[r²SCAN+D3(BJ)] ordered W₀.₅Mo₀.₅S₁.₅Se₀.₅ [P3m1, no. 156], biaxial ε_∥ = -1.2%, (0001) plane: strain along the (0001) plane normal = 0.484 %